* cubic K2SiF6: r²SCAN shear modulus 12 GPa, Young's modulus 31 GPa
* Mo3ReO12 (P31m, No. 157): r²SCAN+U shear modulus 51.5 GPa, Young's modulus 136 GPa
* ZnIn2Sb2Te (P3m1): r²SCAN+rVV10 shear modulus 19 GPa, Young's modulus 48 GPa
* Br3F5 (Cm): r²SCAN+rVV10 shear modulus 9 GPa, Young's modulus 24 GPa
* CuNi3O6 (Cmmm, No. 65): r²SCAN shear modulus 80 GPa, Young's modulus 214 GPa
* Nb8V3N12 (R-3m): r²SCAN shear modulus 177 GPa, Young's modulus 440 GPa
* Sc2ZrCoPd8 (P4/mmm, No. 123): r²SCAN shear modulus 74 GPa, Young's modulus 192 GPa
* LiLuScTaO6 (R3): r²SCAN shear modulus 70 GPa, Young's modulus 179 GPa
* Li4Be3O5 (Imm2, No. 44): r²SCAN shear modulus 83 GPa, Young's modulus 207 GPa
* Li2C2O4·8H2O (P-1, No. 2): r²SCAN shear modulus 13 GPa, Young's modulus 32 GPa
* K3CS3Cl (R-3c, No. 167): r²SCAN shear modulus 8 GPa, Young's modulus 20 GPa
* Zn5Co2O8 (R3m, No. 160): r²SCAN+U shear modulus 37 GPa, Young's modulus 103 GPa
* MgSc2ZrO6 (R3): r²SCAN shear modulus 86 GPa, Young's modulus 222 GPa
* NaSrAuHgAs2 (Pmma): r²SCAN+rVV10 shear modulus 23 GPa, Young's modulus 60 GPa
* Na2MgF4 (I4/mmm): r²SCAN+rVV10 shear modulus 37 GPa, Young's modulus 93 GPa
* ScPtGa (Pnma, No. 62): r²SCAN shear modulus 38 GPa, Young's modulus 103 GPa